diffusion of Ir along the fcc Rh Σ5 (210)[001] symmetric tilt GB | PBEsol (remark: the same calculation in r2SCAN missed its lab check; may depend on the cell's width) | migration barrier of the pair of substitutional Ir and a vacancy on Rh sites (along [001]): 1.37 eV